formula & space group & functional & result \\
\hline
tetragonal Sc$_{5}$As$_{4}$Se & I4/m & PBEsol & smallest principal value of the phonon-limited resistivity tensor at 300 K 16.06 μΩ cm; electrical resistivity anisotropy ratio (max/min) 1.04; Ziman resistivity ρ$_{e}$-ph at T = 77 K 1.68 μΩ cm; phonon-limited (1/ρ)(dρ/dT) at T = 300 K 0.388 % per K; τ$_{Drude}$(300 K) 22.8 fs; plasma frequency (PBEsol) 3.60 eV \\
hexagonal MnNb$_{3}$Se$_{6}$ & P6$_{3}$22 & PBEsol & smallest principal value of the phonon-limited resistivity tensor at 300 K 81.96 μΩ cm \\
Ca4Sc3N5 & P-3m1 & r2SCAN & smallest principal value of the phonon-limited resistivity tensor at 300 K 3.86 μΩ cm \\
Ti4B2C2O & P-3m1 & PBEsol & smallest principal value of the phonon-limited resistivity tensor at 300 K 10.29 μΩ cm; electrical resistivity anisotropy ratio (max/min) 3.01; Ziman resistivity ρ$_{e}$-ph at T = 77 K 0.50 μΩ cm; phonon-limited (1/ρ)(dρ/dT) at T = 300 K 0.503 % per K; τ$_{Drude}$(300 K) 24.4 fs; plasma frequency (PBEsol) 3.90 eV \\